DFT results

Crystal, Symmetry, Theory, Result
AlTa2Hf2C3, P63/mmc, r2SCAN, states at the Fermi level 0.30 per eV per atom
Y3Al2Sn2, Immm, r2SCAN, field gradient Vzz (Al) 1.25 ×10²¹ V/m²; field gradient's asymmetry (Al) 0.34; quadrupole coupling size (Al) 4.44 MHz; highest NQR line (Al) 1.30 MHz; field gradient Vzz (Sn) 6.71 ×10²¹ V/m²; field gradient's asymmetry (Sn) 0.97
Mn2CsGeCl8, P-3, r2SCAN+U+rVV10, hole mass (in the ab plane) 16 m_e; hole mass (along c) 9.1 m_e
HfP2O7, Pnnm, r2SCAN, calculated least direct gap with spin-orbit coupling 5.53 eV
C38H38O4, P-1, r2SCAN+rVV10, volume 8.9 Å³ per atom
IrMg2Ba, Cmcm, r2SCAN, quadrupole coupling size (Mg) 9.93 MHz; highest NQR line (Mg) 2.94 MHz
NiRuAs, F-43m, r2SCAN, reflectance (450 nm) 43 %; reflectance (550 nm) 51 %; reflectance (633 nm) 57 %; reflectance (650 nm) 57 %
Rh5La2As2, P4/mmm, r2SCAN, field gradient Vzz (As) 14.0 ×10²¹ V/m²; field gradient's asymmetry (As) 0.00; quadrupole coupling size (As) 105 MHz; highest NQR line (As) 52.7 MHz
Hf2Be17, R-3m, r2SCAN, unscreened plasma energy of free electrons 4.28 eV; lowest plasmon 19.14 eV; sunlight absorbed by an opaque piece 44 %; daylight through a 10 nm film 24 %; width of hyperbolic range 0.00 eV; mean interband ε2 from 800 to 2500 nm 30
Rb3Sn2I5Cl2, I4/mmm, r2SCAN+rVV10, volume 45.2 Å³ per atom
Al2IrTa3C, Fd-3m, r2SCAN, absorption of a small sphere in water (400 to 700 nm) 14 μm²/μm³; absorption of a small sphere in water (700 to 1350 nm) 4.9 μm²/μm³
SnCu2S3, Cmc21, r2SCAN, elastic constant (C11) 119 GPa; elastic constant (C12) 55.1 GPa; elastic constant (C13) 43.2 GPa; elastic constant (C22) 114 GPa; elastic constant (C23) 46.0 GPa; elastic constant (C33) 143 GPa